We ran PBEsol + non-self-consistent spin-orbit coupling on rescaled r²SCAN geometries on a free-standing 0.68 nm thick (110) film of iridium in Fm-3m (5-atomic-layer slab, ordered H adsorption on the top side at a coverage of 9.5 × 10¹⁴ atoms/cm², conduction along [1-10] at 300 K) (remark: not checked against measurements; functionals differ widely on its moments) and found that its ballistic conductance per unit width G/W is 13.5 G₀/nm, its G_ballistic/A is 1.54 ×10¹⁵ S/m², its ballistic conductance per area normalized to the bulk value is 0.795, its ratio of electrical conductivity to that of the bulk for a common constant relaxation time is 0.450 and its fraction of the adsorbate-free film's ballistic conductance along the same lattice direction is 1.14.
We ran PBEsol on rescaled r²SCAN geometries on a free-standing 1.89 nm thick (111) film of Al3Sc in Pm-3m (8 atomic layers, 300 K, current along [10-1]) (remark: not checked against measurements) and found that its ballistic conductance per unit width G/W is 9.17 G₀/nm, its G_ballistic/A is 0.378 ×10¹⁵ S/m², its ballistic conductance per area normalized to the bulk value is 0.656 and its ratio of electrical conductivity to that of the bulk for a common constant relaxation time is 0.361.
We ran DFT-r2SCAN on a free-standing 1.15 nm thick (111) film of aluminum in Fm-3m (5-atomic-layer slab, ordered Cl adsorption on the top side at a coverage of 7.3 × 10¹⁴ atoms/cm², conduction along [10-1] at 300 K) (remark: not checked against measurements; the adsorbed atoms are so close that they probably repel and overlap) and found that its ballistic conductance per unit width G/W is 14.0 G₀/nm, its G_ballistic/A is 0.944 ×10¹⁵ S/m², its ballistic conductance per area normalized to the bulk value is 0.687, its ratio of electrical conductivity to that of the bulk for a common constant relaxation time is 0.437 and its fraction of the adsorbate-free film's ballistic conductance along the same lattice direction is 0.683.
We ran RPBE on rescaled r²SCAN geometries on a free-standing 0.86 nm thick (0001) film of osmium in P6_3/mmc (4 monolayers, 300 K, transport along [11-20]) (remark: not checked against measurements) and found that its ballistic conductance per unit width at E − E_F = -0.2 eV is 17.4 G₀/nm, its ballistic conductance per unit width at E − E_F = -0.1 eV is 16.3 G₀/nm, its ballistic conductance per unit width at E − E_F = +0.1 eV is 16.6 G₀/nm and its ballistic conductance per unit width at E − E_F = +0.2 eV is 18.2 G₀/nm.
We ran DFT-r2SCAN on a free-standing 0.75 nm thick (101) film of copper dialuminide in I4/mcm (12-atomic-layer slab, both surfaces Al-terminated, unrelaxed spacing of 0.34 Å to the subsurface Cu layer, T = 300 K, transport along [010]) (remark: not checked against measurements) and found that its ballistic conductance per unit width at E − E_F = -0.2 eV is 6.61 G₀/nm, its ballistic conductance per unit width at E − E_F = -0.1 eV is 6.26 G₀/nm, its ballistic conductance per unit width at E − E_F = +0.1 eV is 6.69 G₀/nm and its ballistic conductance per unit width at E − E_F = +0.2 eV is 7.03 G₀/nm.
We ran PBEsol + non-self-consistent spin-orbit coupling on rescaled r²SCAN geometries on a free-standing 1.17 nm thick (100) film of niobium phosphide in I4_1md (7 monolayers, 300 K, transport along [001]) (remark: not checked against measurements; functionals differ widely on its moments; very sensitive to the Fermi level) and found that its ballistic conductance per unit width G/W is 1.44 G₀/nm, its G_ballistic/A is 0.0958 ×10¹⁵ S/m², its ballistic conductance per area normalized to the bulk value is 3.84 and its ratio of electrical conductivity to that of the bulk for a common constant relaxation time is 1.86.
We ran PBEsol + non-self-consistent spin-orbit coupling on rescaled r²SCAN geometries on a free-standing 0.67 nm thick (110) film of tungsten in Im-3m (3-atomic-layer slab, ordered F adsorption on the top side at a coverage of 7 × 10¹⁴ atoms/cm², conduction along [1-1-1] at 300 K) (remark: not checked against measurements) and found that its ballistic conductance per unit width at E − E_F = -0.2 eV is 9.80 G₀/nm, its ballistic conductance per unit width at E − E_F = -0.1 eV is 8.56 G₀/nm, its ballistic conductance per unit width at E − E_F = +0.1 eV is 8.36 G₀/nm and its ballistic conductance per unit width at E − E_F = +0.2 eV is 8.76 G₀/nm.
When a free-standing 0.63 nm thick (110) film of rhodium aluminide in Pm-3m (3-atomic-layer slab, ordered F adsorption on the top side at a coverage of 8 × 10¹⁴ atoms/cm², conduction along [001] at 300 K) is calculated with PBEsol on rescaled r²SCAN geometries (remark: not checked against measurements), the ballistic conductance per unit width at E − E_F = -0.2 eV is 6.34 G₀/nm, the ballistic conductance per unit width at E − E_F = -0.1 eV is 5.71 G₀/nm, the ballistic conductance per unit width at E − E_F = +0.1 eV is 5.67 G₀/nm and the ballistic conductance per unit width at E − E_F = +0.2 eV is 5.37 G₀/nm.
When a free-standing 0.71 nm thick (100) film of cobalt disilicide in Fm-3m (5-atomic-layer slab, Si termination on both surfaces, ordered Cl overlayer adsorbed on the upper one at a coverage of 7.1 atoms/nm², 300 K, current ∥ [011]) is calculated with DFT-r2SCAN (remark: not checked against measurements), the ballistic conductance per unit width G/W is 6.64 G₀/nm, the G_ballistic/A is 0.726 ×10¹⁵ S/m², the ballistic conductance per area normalized to the bulk value is 0.909, the ratio of electrical conductivity to that of the bulk for a common constant relaxation time is 0.745 and the fraction of the adsorbate-free film's ballistic conductance along the same lattice direction is 0.926.
We ran DFT-r2SCAN on a free-standing 1.07 nm thick (100) film of copper in Fm-3m (6-atomic-layer slab, ordered F adsorption on the top side at a coverage of 7.8 × 10¹⁴ atoms/cm², conduction along [001] at 300 K) (remark: not checked against measurements) and found that its ballistic conductance per unit width G/W is 7.82 G₀/nm, its G_ballistic/A is 0.565 ×10¹⁵ S/m², its ballistic conductance per area normalized to the bulk value is 0.510, its ratio of electrical conductivity to that of the bulk for a common constant relaxation time is 0.376 and its fraction of the adsorbate-free film's ballistic conductance along the same lattice direction is 0.556.
We ran DFT-r2SCAN on a free-standing 0.64 nm thick (0001) film of ruthenium in P6_3/mmc (3 monolayers, 300 K, transport along [1-100]) (remark: not checked against measurements) and found that its ballistic conductance per unit width at E − E_F = -0.2 eV is 11.2 G₀/nm, its ballistic conductance per unit width at E − E_F = -0.1 eV is 12.0 G₀/nm, its ballistic conductance per unit width at E − E_F = +0.1 eV is 13.4 G₀/nm and its ballistic conductance per unit width at E − E_F = +0.2 eV is 13.8 G₀/nm.
We ran DFT-PBEsol on a free-standing 1.73 nm thick (100) film of cobalt in Fm-3m (10 monolayers, 300 K, transport along [001]) (remark: not checked against measurements) and found that its ballistic conductance per unit width at E − E_F = -0.2 eV is 32.4 G₀/nm, its ballistic conductance per unit width at E − E_F = -0.1 eV is 32.8 G₀/nm, its ballistic conductance per unit width at E − E_F = +0.1 eV is 33.3 G₀/nm and its ballistic conductance per unit width at E − E_F = +0.2 eV is 33.4 G₀/nm.
We ran DFT-PBEsol on a free-standing 1.2 nm thick (110) film of CoAl in Pm-3m (6 atomic layers, 300 K, current along [1-10]) (remark: not checked against measurements) and found that its ballistic conductance per unit width G/W is 6.54 G₀/nm, its G_ballistic/A is 0.423 ×10¹⁵ S/m², its ballistic conductance per area normalized to the bulk value is 0.970 and its ratio of electrical conductivity to that of the bulk for a common constant relaxation time is 0.833.
We ran DFT-r2SCAN on a free-standing 1.09 nm thick (010) film of titanium monosilicide in Pnma (6 monolayers, 300 K, transport along [100]) (remark: not checked against measurements) and found that its ballistic conductance per unit width at E − E_F = -0.2 eV is 3.63 G₀/nm, its ballistic conductance per unit width at E − E_F = -0.1 eV is 3.10 G₀/nm, its ballistic conductance per unit width at E − E_F = +0.1 eV is 3.65 G₀/nm and its ballistic conductance per unit width at E − E_F = +0.2 eV is 3.64 G₀/nm.
We ran DFT-r2SCAN on a free-standing 1.07 nm thick (111) film of nickel monoaluminide in Pm-3m (13 atomic planes, both outermost planes Al, [10-1] transport at 300 K) (remark: not checked against measurements) and found that its ballistic conductance per unit width at E − E_F = -0.2 eV is 10.8 G₀/nm, its ballistic conductance per unit width at E − E_F = -0.1 eV is 10.1 G₀/nm, its ballistic conductance per unit width at E − E_F = +0.1 eV is 10.0 G₀/nm and its ballistic conductance per unit width at E − E_F = +0.2 eV is 10.8 G₀/nm.
When a free-standing 0.16 nm thick (100) film of molybdenum in Im-3m (1 monolayer, 300 K, transport along [011]) is calculated with DFT-r2SCAN (remark: not checked against measurements; the relaxation wasn't fully converged; magnetic here, unlike the bulk, perhaps spuriously), the ballistic conductance per unit width G/W is 3.89 G₀/nm, the G_ballistic/A is 1.91 ×10¹⁵ S/m², the ballistic conductance per area normalized to the bulk value is 1.66, the ratio of electrical conductivity to that of the bulk for a common constant relaxation time is 1.19 and the ratio of majority-spin to total ballistic conductance is 69 %.